DFT results

| formula | space group | method | remark | result |
|---|---|---|---|---|
| ZnAl2TaS6 | P2/m | r2SCAN+rVV10 | the magnetic order is undecided | magnetic moment per atom 0.0 Bohr magnetons per atom |
| Bi4Se5 | C2/m | r2SCAN+rVV10 | - | formation energy from the elements -0.4 eV atom⁻¹ |
| Nb6BeSn(211) slab | Pm-3 | DFT (r2SCAN) | - | γ_surf 1.9 J/m^2 |
| Sc3O5 | P-1 | DFT (r2SCAN) | - | atomic volume 12 Å3/atom |